DFT results

According to r2SCAN meta-GGA, MgZn3S4 (space group C2/m) has a mean atomic volume of 16.6 A^3/atom.
At the DFT-LDA level, Li₂BiIO₆ (space group Fm-3m) shows a ΔE_f of -1.00 eV/atom.
According to DFT (PBEsol), CdSiN2 (space group I-42d) (at 6 GPa) (remark: without LO-TO splitting) has a highest Γ-point phonon frequency of 928 cm⁻¹.
At the r2SCAN meta-GGA level, BaSrCa₂O₂Te₂ (space group P3m1) (+3.6% biaxial strain in the (0001) plane) shows a lattice parameter a of 4.599 Å, a cell parameter along the c axis of 13.36 Å, a mass per unit volume of 4.018 g/cm³, a mean nearest-neighbour (NN) spacing of 2.494 Å, a min. Te–1NN distance of 3.011 Å and a longest center-to-vertex distance in the Te coordination polyhedron of 3.012 Å.
At the DFT-LDA level, ZrTaMo₂ (space group Fm-3m) shows a ΔE_f of -0.07 eV/atom.
At the r²SCAN+rVV10 level, Mo₂O₂Br₇Cl (space group P1) shows an electron band mass of 0.90 m_e.
According to mBEEF, Mg₄InGaAs₂N₈ (space group Pm) has an electron band mass of 0.23 m_e.
At the r2SCAN meta-GGA level, K₂HgSnSe₄ (space group I-42m) (at 2 GPa) shows a lowest Γ-point phonon frequency excluding acoustic modes (imaginary reported as negative) of 36.79 cm⁻¹, a mean clamped-ion dielectric constant of 6.148, a long-wavelength index of refraction (isotropic average) of 2.480 and a signed birefringence (n_ε − n_ω) of 0.485.
At the HSE06 hybrid DFT level, Cd₃ZnTe₄ (space group Amm2) (-1.5% uniaxial strain along [100]) shows a calculated energy band gap of 1.50 eV.
At the DFT (PBEsol) level, CsK2Bi (space group Fm-3m) shows a mean atomic volume of 41.2 A^3/atom.
At the r2SCAN meta-GGA level, TiGeO4 (space group Pmn21) shows a mean atomic volume of 9.9 A^3/atom.
According to DFT-LDA, Si₂SeS₃ (space group P2₁) has a ΔE_f of -0.66 eV/atom.
At the CAM-B3LYP level, Li₂Al₂SeTe₃ (space group C2) shows a mean atomic volume of 28.3 A^3/atom.
According to HSE06 hybrid DFT, Na₂MnSnI₆ (space group R3) (remark: without LO-TO splitting) has a highest Γ-point phonon frequency of 143 cm⁻¹.
According to r2SCAN meta-GGA, Al2InP3 (space group P6322) has a mean atomic volume of 17.8 A^3/atom.
According to DFT (PBEsol), InGa₄Al₃Sb₈ (space group R3m) has a mean atomic volume of 29.5 A^3/atom.
At the HISS level, ReCrB2 (space group Amm2) shows a calculated energy band gap of 0.00 eV.
At the r2SCAN meta-GGA level, Zn₄As₂IBr (space group I-4) shows a total (electronic + ionic) dielectric constant of 15.8.
At the rVV10 level, HfZrPt₂Se₄Te₄ (space group C2/m) shows a density of electronic states g(E) within roughly 0.4 eV on either side of the Fermi level of 0.268 states/eV per atom, a Hill-averaged shear modulus G_H of 24.72 GPa, a modulus of elasticity (Hill average) of 61.65 GPa, a maximum zone-centre phonon frequency ω_max of the modelled cell of 208.8 cm⁻¹, an energy of mixing ΔE_mix (reference states: HfPtSe₂Te₂ and ZrPtSe₂Te₂, both in space group P-3m1) of 0.139 meV/atom and a Hill-averaged Poisson ratio of 0.247.
According to SCAN, ZrRuIr6 (space group P4/mmm) has a density of electronic states g(E) within roughly 0.2 eV on either side of the Fermi level of 0.701 states/eV per atom.
At the HSE06 hybrid DFT level, Na₃TeO₃F₃ (space group R3) shows a mean atomic volume of 13.6 A^3/atom.
At the DFT (PBEsol) level, Ba₃CaTe₄ (space group Cmmm) (-1% biaxial strain in the (001) plane) (remark: without LO-TO splitting) shows a highest Γ-point phonon frequency of 155 cm⁻¹.
At the OFR2 level, Na₂LaBiTe₃S (space group Pm) (remark: doubtful) shows a direction-averaged hole mass m_h (harmonic mean) of 0.584 m_e.
According to GAM, CdTlPSe (space group R3m) has a lowest Γ-point phonon frequency excluding acoustic modes (imaginary reported as negative) of 37.18 cm⁻¹.